First-principles data

Task: estimate the r2SCAN result for an H atom (of a hydroxyl; nearest O at 0.966 and 2.37 Å; its O has Ga at 1.81 Å (which has 4 O), Zn at 1.98 Å (4 O)) at interstitial H (charge +1; as a hydroxyl; nearest metals Ga at 2.4 Å, Zn at 2.6 Å, Ga at 3.2 Å, In at 3.2 Å and Ga at 3.4 Å) in low-density a-InGaZnO4 (ρ = 4.75 g/cm³) (remark: such values missed their lab check, which had only other elements; a learned potential made the glass; includes a lasting rearrangement of the glass).
Answer: quadrupole coupling C_Q of ²H 0.295 MHz and field-gradient asymmetry η 0.08